Compound, Space group, System, Theory, Remark, ΔE_B(Ba 3d) relative to Ba_Hf (q = -2) [eV], Ba 3d initial-state CLS vs. Ba_Hf (q = -2) [eV], Final-state contribution to the Ba 3d core-level shift relative to Ba on the Hf site in charge state -2 [eV]
monoclinic HfO2, P21/c, "Ba on Hf's site next to interstitial H, charge -3, on the O site with 3 Hf at 2.04 to 2.14 Å, atom: Ba with 7 O at 2.37 to 2.70 Å and 1 H at 2.57 Å, part of the defect", r²SCAN ΔSCF, "such values missed their lab check, which had only other elements", -0.01, 0.05, -0.06